When a top Hf atom (originally bonded to 6 F) carrying 3 C2H5 (the surface has 3 F fewer) on amorphous HfOF2 (1.39 nm² cell) is calculated with r²SCAN+rVV10 (remark: one site of one small amorphous model), the net Bader charge on the Hf atom is 2.41 e, the net Bader charge of all ligands is -1.46 e, the Hf atom outward displacement is 0.10 Å, the smallest bond length linking the hafnium atom to the surface is 2.08 Å and the remaining surface coordination of the Hf atom, ligands excluded is 3. We ran r²SCAN+rVV10 on Hf on Bi's site in rhombohedral Bi2Se3 in R-3m and found that its net atomic charge of Hf from Bader analysis, defect charge state +1 is 2.09 e. We ran r²SCAN+rVV10 on a top Hf atom (originally bonded to 6 F) carrying 3 Cl (the surface has 3 F fewer) on HfF4 (-111) surface (surface unit cell of 1.78 nm²) (remark: a state may be metastable) and found that its net Bader charge on the Hf atom is 2.65 e, its net Bader charge of all ligands is -1.81 e, its Hf atom outward displacement is 0.08 Å, its smallest bond length linking the hafnium atom to the surface is 2.04 Å and its remaining surface coordination of the Hf atom, ligands excluded is 3.